First-principles data

DFT-PBEsol run on Sn3Ge3Se4Te2 (Cm, no. 8) finished: average bond length from Se to its 3 closest atoms = 2.797 Å
r2SCAN+D3(BJ) run on Pt2Pd2Te6SeS (Cm, no. 8) finished: average bond length from Se to its 3 closest atoms = 2.614 Å, average bond length from S to its 3 closest atoms = 2.531 Å
DFT-PBEsol run on Sn3Ge3SeS3Te2 (Cm, no. 8) finished: average bond length from Se to its 3 closest atoms = 2.678 Å, average bond length from S to its 3 closest atoms = 2.716 Å
DFT-r2SCAN run on Sc2SeS2 (Pm, no. 6) finished: average bond length from Se to its 3 closest atoms = 2.699 Å, average bond length from S to its 3 closest atoms = 2.543 Å
DFT-r2SCAN run on MgAgSeSO6 (Cm, no. 8) finished: average bond length from Se to its 3 closest atoms = 1.701 Å, average bond length from S to its 3 closest atoms = 1.541 Å
DFT-r2SCAN run on Ag4SeS3 (Pm) finished: average bond length from Se to its 3 closest atoms = 2.543 Å, average bond length from S to its 3 closest atoms = 2.456 Å